Calculated properties

vdW-DF2 run on cubic double perovskite Ba₂YMoO₆, Sn at the Mo position (SnMo), sublattice concentration 1/4 finished: near-Fermi-level density of states (DOS, window half-width ≈ 0.4 eV) = 0.312 states/eV per atom
PBEsol run on Mg2Y3Sc (P4/mmm), neutral Y-on-Sc antisite, 54-atom cell finished: near-Fermi-level density of states (DOS, window half-width ≈ 0.4 eV) = 1.299 states/eV per atom
r²SCAN run on MnFe₄Pt₃Ni₄ (Pmmm, No. 47), neutral vacant Ni site (VNi) (next to 6 Fe, 2 Ni and 4 Pt), 48 atoms per supercell finished: near-Fermi-level density of states (DOS, window half-width ≈ 0.4 eV) = 0.594 states/eV per atom, spin polarization P close to the Fermi level = -53.88 %, total magnetic moment per cell = 82.1 μB, maximum site-projected spin moment = 3.916 μB
r²SCAN run on TiNbC (R3m, No. 160), P at the C position (PC) (site 2 of 2), sublattice concentration 1/8 finished: near-Fermi-level density of states (DOS, window half-width ≈ 0.4 eV) = 0.600 states/eV per atom
PBEsol run on ZrTiMoIr (F-43m, No. 216), neutral antisite Mo on the Ir sublattice (MoIr), 32 atoms per supercell finished: near-Fermi-level density of states (DOS, window half-width ≈ 0.4 eV) = 0.767 states/eV per atom
r²SCAN run on LaNiCu2 (R3m) finished: near-Fermi-level density of states (DOS, window half-width ≈ 0.4 eV) = 0.562 states/eV per atom
LDA run on Ti₃MoC₃N (R3m, No. 160), F at the C position (FC) (site 1 of 3), sublattice concentration 1/12 finished: near-Fermi-level density of states (DOS, window half-width ≈ 0.4 eV) = 0.365 states/eV per atom
HSE06 run on Mn₃PtN (P-4m2, No. 115), neutral antisite Pt on the Mn sublattice (PtMn) (site 2 of 2), 40 atoms per supercell finished: near-Fermi-level density of states (DOS, window half-width ≈ 0.4 eV) = 0.235 states/eV per atom, spin polarization P close to the Fermi level = -1.74 %, total magnetic moment per cell = 4.822 μB, maximum site-projected spin moment = 3.764 μB